compound & symmetry & case & functional & D(E) averaged from about 0.4 eV below to about 0.4 eV above E_F [states/eV per atom] \\
\hline
NiAs-type AlAs & P63/mmc & Na substituting for Al, 1 in 18 & r2SCAN+D3(BJ)-ATM & 0.298 \\
CaRuIrSi2 & I-4m2 & - & r²SCAN & 0.395 \\
Y₄Ga₂O & I4/mmm, tetragonal & neutral yttrium on the gallium site, supercell of 35 atoms & LDA & 0.687 \\
SrPdSi & P2₁3, cubic & - & r2SCAN+rVV10 & 0.278 \\
Y₂Ir₃NiAl₄ & P-4m2, tetragonal & neutral nickel on the yttrium site, supercell of 30 atoms & r²SCAN & 0.491 \\
Zr₂TiN & Immm, orthorhombic & neutral hydrogen at an interstitial site, supercell of 36 atoms & r2SCAN+SOC & 0.660 \\
LaRhPdGa2 & P4/nmm & neutral Pd-on-Rh antisite, 30-atom cell & LDA & 0.603 \\
Y₄RuIr & C2/c, monoclinic & palladium substitutional on iridium, 1-in-4 replacement & r2SCAN+SOC & 0.799 \\